Computed values

Formula, Space group, Method, Result
O4Pb2Ti, P4_2/mbc, r2SCAN with independent particles and HSE06's gap, Abbe value 11.8; spread in the absorption edge across light polarizations 0.02 eV; high-frequency dielectric constant ε∞ in the independent-particle approximation 5.59; maximum theoretical power conversion efficiency (PCE) of a solar absorber layer 500 nm thick 3.8 %; α at λ = 589 nm 0.00 per μm
CsScP2Se6, P312, r2SCAN+rVV10 with independent particles and HSE06's gap, Abbe value 8.7
AsBrI6Mg2, C2/m, r2SCAN with independent particles and HSE06's gap, Abbe value 8.2; spread in the absorption edge across light polarizations 0.27 eV; high-frequency dielectric constant ε∞ in the independent-particle approximation 4.85; maximum theoretical power conversion efficiency (PCE) of a solar absorber layer 500 nm thick 2.6 %; α at λ = 589 nm 0.00 per μm
LaO19Ta7, P-6c2, r2SCAN with independent particles and HSE06's gap, Abbe value 28.8; spread in the absorption edge across light polarizations 0.29 eV; high-frequency dielectric constant ε∞ in the independent-particle approximation 4.67; maximum theoretical power conversion efficiency (PCE) of a solar absorber layer 500 nm thick 0.0 %; α at λ = 589 nm 0.00 per μm
CsGa3Se5, P2_1/c, r2SCAN+rVV10 with independent particles and HSE06's gap, Abbe value 12.9
CdScInO4, Pnma, r2SCAN with independent particles and HSE06's gap, Abbe value 24.2
Ba2O6TeZr, Cm, r2SCAN with independent particles and HSE06's gap, Abbe value 18.7; spread in the absorption edge across light polarizations 0.42 eV; high-frequency dielectric constant ε∞ in the independent-particle approximation 4.55; maximum theoretical power conversion efficiency (PCE) of a solar absorber layer 500 nm thick 1.9 %; α at λ = 589 nm 0.00 per μm
LaMg2N4Nb, I-42m, r2SCAN with independent particles and HSE06's gap, Abbe value 17.2; spread in the absorption edge across light polarizations 0.28 eV; high-frequency dielectric constant ε∞ in the independent-particle approximation 6.20; maximum theoretical power conversion efficiency (PCE) of a solar absorber layer 500 nm thick 0.1 %; α at λ = 589 nm 0.00 per μm
GaLa5O17Ti4, Pnnm, r2SCAN with independent particles and HSE06's gap, Abbe value 29.1; spread in the absorption edge across light polarizations 0.44 eV; high-frequency dielectric constant ε∞ in the independent-particle approximation 4.70; maximum theoretical power conversion efficiency (PCE) of a solar absorber layer 500 nm thick 0.0 %; α at λ = 589 nm 0.00 per μm
B3KS5, P1, r2SCAN+rVV10 with independent particles and HSE06's gap, Abbe value 17.2
LaMo2O8Tl, I-4, r2SCAN with independent particles and HSE06's gap, Abbe value 16.6; spread in the absorption edge across light polarizations 0.20 eV; high-frequency dielectric constant ε∞ in the independent-particle approximation 4.78; maximum theoretical power conversion efficiency (PCE) of a solar absorber layer 500 nm thick 2.4 %; α at λ = 589 nm 0.00 per μm
AlO4Sb, I4_1md, r2SCAN with independent particles and G0W0's gap, Abbe value 64.6; spread in the absorption edge across light polarizations 0.98 eV; high-frequency dielectric constant ε∞ in the independent-particle approximation 3.27; maximum theoretical power conversion efficiency (PCE) of a solar absorber layer 500 nm thick 0.0 %; α at λ = 589 nm 0.00 per μm